DFT results

| compound | symmetry | system | functional | remark | ΔH relative to P31c [meV atom⁻¹] |
|---|---|---|---|---|---|
| β-Si3N4 | P63/m | at 1.5 GPa | PW91 | doubtful: it includes the strain energy of another functional's geometry | -1.230 |